First-principles data

We ran r2SCAN on Al2BP2As [P3m1] (+1% biaxial strain in the (0001) plane) and found that its computed band gap E$_g$ is 1.40 eV.

When monoclinic tantalum niobium carbide TaNbC [Cm] is calculated with HSE06, the computed band gap E$_g$ is 0.00 eV.